DFT results

* Ga2C [P-1]: DFT-r2SCAN magnetic moment 0.00 μ_B/atom
* CoZn2In [P42/mnm]: DFT-r2SCAN magnetic moment 0.25 μ_B/atom
* Au3GaO4 [C2]: DFT-r2SCAN magnetic moment 0.00 μ_B/atom
* Ba3La2Sb4 [P-1]: DFT-r2SCAN magnetic moment 0.00 μ_B/atom
* Ni4Pd5Cu [P4/mmm]: DFT (LDA) (remark: the magnetic order is undecided) magnetic moment 0.36 μ_B/atom
* WCuSi [C2/m]: DFT-r2SCAN magnetic moment 0.00 μ_B/atom
* Hf2SiN4 [P21/c]: DFT-r2SCAN magnetic moment 0.00 μ_B/atom
* HfSn3 [P2/m]: DFT-r2SCAN magnetic moment 0.00 μ_B/atom
* Mn2Ga6P [Cmm2]: DFT-r2SCAN (remark: the magnetic order is undecided) magnetic moment 0.00 μ_B/atom
* Li2FeMoO4 [I-4m2]: r2SCAN+U magnetic moment 0.00 μ_B/atom
* Ti4O [Cmce]: DFT-r2SCAN magnetic moment 0.00 μ_B/atom
* KFe4N4 [I4/m]: DFT-r2SCAN magnetic moment 0.00 μ_B/atom
* Li3BiO4 [P4_2/mnm]: DFT-r2SCAN magnetic moment 0.00 μ_B/atom
* TiWFe3Be [P6_3mc]: DFT-PBEsol (remark: the magnetic order is undecided) magnetic moment 0.00 μ_B/atom
* Y2BiO5 [P21]: r2SCAN+rVV10 magnetic moment 0.00 μ_B/atom
* Fe2O(PO4) [I4_1md]: r2SCAN+U magnetic moment 0.00 μ_B/atom
* CaNi5N4 [R-3m]: DFT-r2SCAN (remark: the magnetic order is undecided) magnetic moment 0.00 μ_B/atom
* Ca(BrO3)2 [Fdd2]: DFT-r2SCAN magnetic moment 0.00 μ_B/atom
* TaPt2B [P6_3/mmc]: DFT-r2SCAN magnetic moment 0.00 μ_B/atom
* K2Cu4NiCoS5 [I-4m2]: DFT-r2SCAN magnetic moment 0.00 μ_B/atom
* LaYGa2O6 [C2]: DFT-r2SCAN magnetic moment 0.00 μ_B/atom
* PaCo2 [I4_1/amd]: DFT-r2SCAN magnetic moment 0.31 μ_B/atom
* HfInBiSe [Cm]: r2SCAN+rVV10 magnetic moment 0.01 μ_B/atom
* Mo4Si [Cmmm]: DFT-r2SCAN magnetic moment 0.00 μ_B/atom